formula; symmetry; case; functional; remark; calculated band gap [eV]
MnAs2F12; P-1, No. 2; isolated sheet, N = 2 layers; r²SCAN+rVV10; -; 3.2
Rh4Zn3Sb(100) slab; I4/mmm, No. 139; d_slab = 10.8 Å; HSE06 hybrid DFT; -; 0.0
BaZn2AlGe(100) slab; I4mm, No. 107; d_slab = 13.3 Å; OFR2; -; 0.0
BaZnSe2(101) slab; P42/m, No. 84; d_slab = 8.5 Å; GGA-PBEsol; -; 2.3
Mg3Au2Ag2(0001) slab; R-3m, No. 166; d_slab = 6.7 Å; HSE06 hybrid DFT; -; 0.0
Ti2NiAl3; P63/mmc, No. 194; -; HSE12s; -; 0.0
FeNiTe; P-3m1; sheet, 1 layer; rVV10; -; 0.0
Se4TeO; C2, No. 5; -; rev-vdW-DF2; doubtful; 0.5
CsBrF2; P63/mmc; -; HSE06 hybrid DFT; -; 4.9
In3GaAl2As2P4; Cm; -; GW (G₀W₀@r²SCAN); -; 2.0
Mg2Cd2S3Te; P3m1; (11-20) surface, 4.2 Å film; vdW-DF2; -; 2.4
TiTa2NbC4; P4mm; (110) surface, 6.6 Å film; HSE06 hybrid DFT; -; 0.0